formula	symmetry	system	method	remark	result
Y-Sc-Al compound Y<sub>3</sub>ScAl<sub>4</sub>	P4/mmm, No. 123	-	PBEsol	-	N(E) within ~0.4 eV of E<sub>F</sub> 0.478 states/eV per atom
Y-Ag-Al compound YAg<sub>2</sub>Al	Fm-3m, No. 225	-	PBEsol	-	calculated E<sub>g</sub> 0.00 eV
indium telluride (In<sub>3</sub>Te<sub>2</sub>)	R-3m, No. 166	(11-20) slab, slab thickness = 6.5 Å	HISS	doubtful: it includes the strain energy of another functional's geometry	surface formation energy 0.26 J m⁻²
Ir-Cu-Zn compound Ir<sub>3</sub>CuZn<sub>4</sub>	I4/mmm, No. 139	(100) slab, slab thickness = 10.5 Å	rev-vdW-DF2	-	WF 5.26 eV
Ga<sub>3</sub>SeS<sub>2</sub>	-	Pb replacing Ga (Pb<sub>Ga</sub>) (site 4 of 6) in a sheet, 1 in every 18 substituted	r2SCAN	-	unit cell dimension a 3.721 Å; unit-cell parameter b 19.08 Å; vertical distance between the top and bottom atoms 4.898 Å; average of the 4 shortest interatomic distances from the doping site 2.721 Å; per-atom area change ΔA/A<sub>0</sub> 1.912 %
MgAl2O4	Cmcm	Rh substituting for Al, 1 in 12	PBEsol	-	energy of substitution 6.21 eV
W-Al compound WAl<sub>3</sub>	Pmm2, No. 25	-	optB86b-vdW	-	N(E) within ~0.4 eV of E<sub>F</sub> 0.340 states/eV per atom
Sr-Ca-Pt-Pd compound SrCa<sub>3</sub>Pt<sub>2</sub>Pd	R3m, No. 160	-	PBEsol	-	K<sub>0</sub> 53 GPa
Zr-Rh-Sn compound ZrRhSn	P-62c, No. 190	Ir replacing Rh (Ir<sub>Rh</sub>) (9-fold site), 1 in every 12 substituted	vdW-DF2	-	N(E) within ~0.4 eV of E<sub>F</sub> 0.436 states/eV per atom
potassium bismuth selenide (KBiSe<sub>2</sub>)	R3m, No. 160	neutral Se vacancy (V<sub>Se</sub>) (site 2 of 2), 28-atom supercell, referenced to the pure elements	PBEsol	-	defect formation energy 2.07 eV
Al	P31m	Hg substituting for Al (site 1 of 4), 1 in 54	r2SCAN	-	energy of substitution 0.72 eV
ScNi8Au3	R3m	neutral Ni vacancy (site 2 of 4), 36-atom cell	HISS	-	N(E) within ~0.4 eV of E<sub>F</sub> 0.516 states/eV per atom